compound, symmetry, case, theory, result
Al2Ga2InP3Sb2, Cm, -, MACE-MPA-0 (machine-learned potential), shear modulus (Hill average) 30.21 GPa; Young's modulus (Hill average) 78.50 GPa; highest zone-centre vibration of the computed cell 393.5 cm⁻¹; energy of mixing from Ga3Al2P3Sb2 and In3Al2P3Sb2 in the Imm2 structure 10.05 meV/atom; Poisson's ratio (Hill average) 0.299; Vickers hardness (empirical estimate) 4.562 GPa
intermetallic NbCr3, Immm, with the lattice vectors of VCr3, r²SCAN, lowest optical phonon at the zone centre (negative if imaginary) 231.7 cm⁻¹